Calculated properties

Q: What does HSE06 on r2SCAN geometries give for a Zn atom (with a share of the trapped electrons; neighbours O at 1.96, 2.00 and 2.17 Å; nearest metal Ga at 2.47 Å; 1.97 Å from the defect) at an O vacancy (charge 0; the missing O was bonded to 1 Ga and 3 Zn; nearest metals Ga at 1.4 Å, Zn at 2.0 Å, Zn at 2.4 Å, Zn at 2.5 Å and Ga at 3.4 Å) in amorphous ternary oxide containing gallium and zinc in a mole ratio of 1 to 2 (remark: such values missed their lab check; a learned potential made the glass; includes a lasting rearrangement of the glass)?
A: The ⁶⁷Zn quadrupole coupling constant (C_Q) is 21.9 MHz and the electric field gradient asymmetry parameter is 0.58.

Task: estimate the HSE06 on r2SCAN geometries result for an O atom (bonded to 3 Ga and 1 Zn; 3.90 Å from the defect) at interstitial H (charge +1; as a hydroxyl; nearest metals Ga at 2.4 Å, Ga at 2.5 Å, Ga at 2.7 Å, Ga at 3.1 Å and Ga at 3.4 Å) in amorphous Ga-Zn oxide (Ga:Zn = 5:1) (remark: such values missed their lab check; a learned potential made the glass; includes a lasting rearrangement of the glass).
Answer: NQCC C_Q for ¹⁷O 3.78 MHz

Q: What does LDA give for monoclinic (P21/c) Hf0.75Zr0.25O2 with Ga on 12.5% of the cation sites and compensating vacancies on 3.12% of the O sites (stress-free, one quasi-random Hf21Zr7Ga4O62 cell) (remark: not checked against measurements)?
A: The ΔE relative to the polar Pca2_1 phase is -22.4 meV per formula unit.

Q: What does PBEsol give for Sn6 adsorbed on single-layer 1T-PtSe2 (lowest-energy isomer identified, without surface reaction) (remark: the same calculation in r2SCAN+rVV10 missed its lab check; the program warned about an electronic state)?
A: The per-atom atomization energy of the supported cluster, to free atoms and the bare surface is 3.03 eV.

Q: What does vdW-DF2 give for O2 on the bare IrO2(110) surface (intact molecule, surface coverage 0.83 nm^-2) (remark: the thin slab distorts)?
A: The shortest O-Ir bond length between adsorbate and surface is 2.04 Å.

Task: estimate the r2SCAN result for Ni at an Al site of the metastable coincidence interface joining the (110) face of RuAl to the O-terminated (0001) face of α-quartz SiO2 (lowest-energy site, one solute atom per 1.26 nm², 10:6 surface unit cell match, twist angle 0°, SiO2 strain 1.1% and -1%) (remark: an idealized interface, with no sites tried inside the SiO2; the partner has distorted; the clean interface may be only metastable; the host has moments that may be an artifact; the interface was relaxed in a higher electronic state).
Answer: r_min(Ni–Al) measured from the solute 2.39 Å, r_min(Ni–Ru) measured from the solute 2.54 Å, r_min(Ni–O) measured from the solute 3.07 Å, Bader charge of solute Ni -0.43 e, Hirshfeld spin moment of the Ni solute 0.33 μB and Voronoi volume VV of solute Ni 13.3 Å^3

Task: estimate the r2SCAN on r2SCAN+rVV10 geometries result for a surface In atom (bonded to 3 P, and to Si of the adsorbate; 0.2 Å below the adsorbate-free surface's top heavy atom) beside the adsorbed product of the step Si2Cl6 → SiCl3* + SiCl3* (SiCl3 = trichlorosilyl) on clean (110)-oriented InP surface (surface concentration Γ = 0.68 nm⁻²) (remark: the product may have lower forms).
Answer: net Bader charge of the indium atom in the ground state 0.82 e and In Bader charge (core-hole state, incl. hole charge) 0.91 e

Q: What does rev-vdW-DF2 give for an adlayer of CN on Ir(100) (1.19 nm² cell)?
A: The work function Φ at 0.8 nm⁻² is 5.88 eV, the layer-averaged Bader charge of the adsorbates at a surface density of 0.8 nm⁻² is -0.70 e, the work function Φ at 3.4 nm⁻² is 6.08 eV, the layer-averaged Bader charge of the adsorbates at a surface density of 3.4 nm⁻² is -0.69 e, the work function Φ at 5.0 nm⁻² is 6.08 eV and the layer-averaged Bader charge of the adsorbates at a surface density of 5.0 nm⁻² is -0.64 e.

Q: What does r2SCAN on HSE06 geometries give for a nearest-neighbor C(O)–C(O) pair in alpha-Al2O3 in R-3c, no. 167 (charge +1, spin 1/2, about C1 symmetry, nucleus: Al with 5 O at 1.86 to 1.97 Å and 1 C at 2.04 Å, 2.78 Å from the atom with the most spin)?
A: The Voronoi spin population of the atom is 0.046 electrons.

Task: estimate the r2SCAN+rVV10 result for the reaction O-SnMe(NMe2)2* + NH3 → O-SnMe(NH2)(NMe2)* + HNMe2 (co-reactant's ligand exchange; following O-H* + SnMe(NMe2)3 → O-SnMe(NMe2)2* + HNMe2; the grafted Sn is bonded to one O of the surface) on low-cristobalite SiO2(101) carrying 4.9 single (Q³) SiOH groups per 100 Å² (cell area 1.63 nm²) (remark: not checked against measurements).
Answer: adsorption energy E_ads of the reactant (negative = exothermic) -0.64 eV, E(separated products) − E(separated reactants) -0.01 eV, overall reaction energy at the most favourable site found (isolated reactants → isolated products) -0.08 eV, reaction energy ΔE from non-interacting reactants to adsorbed products, desorption not included -1.02 eV and desorption energy of the gaseous byproduct 1.02 eV

Q: What does r2SCAN on r2SCAN+rVV10 geometries give for a C atom (in C4H10AlO; bonded to 3 H and Al) of the adsorbed product of the step N-H* + AlMe2(OiPr) → N-AlMe(OiPr)* + CH4 on TiN(111), with a full layer of NH in the places of the next N (coverage 1.08 per nm²) (remark: an idealized termination; the product may have lower forms)?
A: The net Bader charge of the carbon atom in the ground state is -0.69 e.

Task: estimate the result of a mean-field microkinetic model on RPBE//rev-vdW-DF2 (worse than guessing on published processes) for thermal atomic layer deposition of ruthenium on Ru(10-15) with (ethylbenzene)(1,3-butadiene)ruthenium (EBBDRu) as the precursor and NH3 as the co-reactant (doses: 10 Pa for 2 s then 100 Pa for 10 s, with 5 s purges, PhEt: ethylbenzene) (remark: this model missed its lab check; every site acts as a step edge in the model; the precursor already loosens a ligand as it lands; the model has no sink for the precursor's carbon, so any that stays limits growth; unlimited, CVD-like growth from an endless supply of gas, with solid C favoured).
Answer: net Ru loading per cycle at T = 400 °C 180 atoms/nm²

Task: estimate the LAK on r2SCAN geometries result for a Zn atom (bonded to 4 O at 1.90 to 2.07 Å) in amorphous In-Ga-Zn oxide (In:Ga:Zn = 1:3:6) (defect-free, quenched sample 8) (remark: such values missed their lab check; a learned potential made the glass).
Answer: ⁶⁷Zn quadrupole coupling constant (C_Q) -26.1 MHz

Task: estimate the r2SCAN result for zirconium diffusion by exchange with a vacancy in Nb2N in P-31m, no. 162 (substitutional on the Nb site, paired with V_Nb).
Answer: Bader charge of Zr in the lowest-energy configuration 1.46 e, μ(Zr) in the lowest-energy state 0 μB, relaxation volume in the lowest-energy state -0.8 Å^3 and nearest zirconium-nitrogen separation in the lowest-energy state 2.16 Å

Q: What does ωB97M-V/SMD//B3LYP-D4 with no outer waters give for [Co(C2H7O7P2)(H2O)4]²⁺(aq) (octahedral, singlet, ligand bound by 2 phosphoryl O, protonated at alcohol O and phosphoryl O ×3; ligand, in any protonation state: 1-hydroxyethane-1,1-diphosphonate)?
A: The lowest cobalt–phosphoryl O Wiberg bond order is 0.36, the largest Co–O(phosphoryl) Wiberg bond index of the ligand is 0.42, the WBI_min(Co–OH2) is 0.32 and the largest Co–water Wiberg bond order is 0.36.

Q: What does r2SCAN molecular dynamics give for one impact of a neutral 50 eV Ar atom on uncovered Cu(111) substrate (θ = 0° from the surface normal, impact parameters b1 = 1.39 Å and b2 = 1.43 Å (both top-layer Cu), T_slab = 0 K, depth = 0 at the topmost host atom, negative above) (remark: one trajectory, not a mean)?
A: The potential energy gained by the system at time 204.4 fs is 18.10 eV and the potential energy gained by the system at time 665.7 fs is 10.05 eV.